Simulation summary

When orthorhombic GeHgNa2O4 (space group Pmm2, orthorhombic) (at 1.5 GPa) is calculated with GGA-PBEsol, the volume is 11.8 Å³/atom. We ran HSE06 hybrid DFT on rhombohedral Sc2Se2Te (space group R3m, rhombohedral) (-1.5% biaxial strain in the (0001) plane) and found that its calculated smallest direct gap is 1.586 eV. We ran r2SCAN meta-GGA on Si5C2Ge2Sn (space group R3m) and found that its lattice constant a is 3.631 Å, its lattice constant c is 46.08 Å, its density is 4.056 g/cm³ and its mean distance to the nearest neighbour is 2.126 Å. We ran GFN1-xTB (tight binding) on 6H-silicon carbide and found that its energy relative to the P3m1 structure is -4.71 meV/atom. When cesium silver indium chloride double perovskite (space group Fm-3m, cubic) (+2% uniaxial strain along [111], other dimensions held) is calculated with MACE-MPA-0+D3(BJ) (machine-learned potential), the energy relative to the unstrained cell is 1.475 meV/atom and the uniaxial stress, positive in tension is 0.795 GPa. We ran HSE06@PBE on orthorhombic indium niobate (space group Cmmm, orthorhombic) and found that its calculated band gap is 4.05 eV. We ran GGA-PBE on a sheet of LaTe3 and found that its mean distance to the nearest neighbour is 3.200 Å, its height between the outermost atoms is 9.570 Å, its lattice constant a is 4.430 Å and its mean distance from the La site to its 9 nearest neighbours is 3.356 Å. When monoclinic ordered MoSSe0.25Te0.75 (space group Cm, monoclinic) (+0.8% biaxial strain in the (100) plane) is calculated with PBE+D3(BJ), the calculated smallest direct gap is 0.476 eV. When tetragonal AuFe6Pt (space group P4/mmm, tetragonal) is calculated with optB88-vdW, the calculated band gap is 0.00 eV. When cubic AuCr4InS8 (space group F-43m, cubic) (spins alternating (001) planes) is calculated with HSE06 hybrid DFT, the calculated band gap is 1.51 eV. When Ta4NiAl11 (space group C222) (-2% biaxial strain in the (001) plane) is calculated with EAM (force field) (remark: doubtful: it relaxed to a cell whose proportions differ from the given one's by over 8%), the volume is 17.1 Å³/atom. We ran GGA-PBEsol on TlBiSe2 (space group R-3m) (-2.4% biaxial strain in the (0001) plane) and found that its strain normal to the (0001) plane is 2.763 %. When orthorhombic ordered Ta5Ge2.5Si0.5 (space group Fmm2, orthorhombic) is calculated with MACE-MPA-0 (machine-learned potential), the formation energy is -0.41 eV/atom. When TiAs (space group Fm-3m) (-1.5% biaxial strain in the (001) plane) is calculated with PET-OMat-S (machine-learned potential), the energy relative to the unstrained cell is 7.520 meV/atom and the mean in-plane stress, positive in tension is -4.772 GPa. As measured, unstrained Ga2O3 (α (corundum), R-3c) has a smallest direct gap of 5.3 eV. When α-gallium oxide (space group R-3c, rhombohedral) (-0.5% biaxial strain in the (0001) plane) is calculated with HSE06@PBE, the calculated smallest direct gap is 4.222 eV. When rhombohedral BiFe2O6Sc (space group R3, rhombohedral) (no spin) is calculated with GGA-PBE, the lattice constant a is 5.299 Å, the lattice constant c is 13.27 Å, the density is 7.128 g/cm³ and the mean distance to the nearest neighbour is 1.992 Å.